1. formation of CH3CH2O* and H* from CH3CH2OH* on the Mo(110) slab with EtCp preadsorbed at a surface density of 2.3 nm⁻², 1.75 nm² of surface per periodic cell: r2SCAN+rVV10//rev-vdW-DF2 (remark: the same calculation in rev-vdW-DF2 missed its lab check on clean surfaces' barriers; any barrier to entering the layer is left out) Ea,app (from the gas-phase reactant) -0.38 eV